DFT results

Formula & Symmetry & Functional & Lattice constant a [Å] & Lattice constant b [Å] & Lattice constant c [Å] & Density [g/cm³] & Mean distance to the nearest neighbour [Å] & Β of the conventional cell [°] \\
\hline
BaCaGa2Bi2 & P2/m & PBEsol & 4.545 & 4.451 & 9.004 & 6.704 & 2.881 & 92.01 \\